DFT results

## In3O4 (space group Fd-3m, #227)
DFT (PBEsol) results
atomic volume: 14.2 A^3/atom

## epsilon-FeSi
DFT (PBEsol) results
atomic volume: 10.7 A^3/atom

## Al4RhRu3Sc2 (space group P4mm, #99)
DFT (r2SCAN) results
atomic volume: 14.9 A^3/atom

## N5Ti2W3 (space group C2/m, #12)
DFT (r2SCAN) results
atomic volume: 10.8 A^3/atom